Simulation summary

## AgBiS2 (P-31m)
r2SCAN+D4 results
computed bandgap energy: 0.40 eV
experiment: AgBiS2 (phase not stated): band gap = 0.9 eV (reflectivity)

## Ac₃AgHfS₇ (P6₃)
DFT-HSE06 results
computed bandgap energy: 3.20 eV

## Na₃VO₄ (Pmn2₁), start: r²SCAN
GW (G0W0 from r2SCAN) results
computed bandgap energy: 6.95 eV

## Pb₂TiVO₆ (I4mm)
DFT-PBEsol results
computed bandgap energy: 0.48 eV

## Ta₃CoB₆ (Amm2)
DFT-PBE results
computed bandgap energy: 0.00 eV

## rhombohedral BaTiO₃
DFT-r2SCAN results
computed bandgap energy: 2.88 eV
experiment: BaTiO3 (P4mm): band gap = 3.3 eV (n-type)

## Cu₂PNS₂ (Cmc2₁)
DFT-HSE06 results
computed bandgap energy: 2.29 eV

## Lu₃GaO₆ (Cmc2₁)
DD-RSH-CAM with spin-orbit coupling results
computed bandgap energy: 6.49 eV

## Na₃TaTe₄ (P4̄3m)
DFT-HSE06 results
computed bandgap energy: 2.67 eV

## HfAsPS₂ (P3m1)
DFT-HSE06 results
computed bandgap energy: 0.28 eV

## Cs₂MnSe₄ (I4̄2d)
DFT-r2SCAN results
computed bandgap energy: 1.01 eV

## NaLuF₄ (I4₁/amd)
DFT-HSE06 results
computed bandgap energy: 9.06 eV

## BiAs₂Te₃I₃ (P31m)
G0W0 with spin-orbit coupling results
computed bandgap energy: 1.23 eV

## Na₂BeF₄ (I4/mmm)
r2SCAN0 results
computed bandgap energy: 10.67 eV

## ordered CI₂.₅Cl₄.₅ (P1)
DFT-HSE06 results
computed bandgap energy: 2.35 eV

## HfV₂S₄ (C2/m), NM calculation
DFT-r2SCAN results
computed bandgap energy: 0.00 eV